Simulation summary

When the reaction O-H* + Hf(NMe2)4 → O-Hf(NMe2)3* + HNMe2 (Hf(NMe2)4 = tetrakis(dimethylamido)hafnium) at a full inhibitor layer of 1,2-ethanedithiol (bound by ethanedithiol + OH* → C2H5S2* + H2O; 3.3 per nm²) on amorphous HfO$_2$ film surface with an areal OH density of 6.7/nm² (supercell area of 1.19 nm²) is calculated with HSE06-D3(BJ)//r2SCAN+rVV10 (remark: not checked against measurements; a surface atom is drawn up, over an unknown barrier; one patch of a glass that a learned potential made), the reaction energy (from the separated reactants to the adsorbed products) is -0.94 eV and the reaction energy (from the separated reactants to the separated products) is -0.17 eV.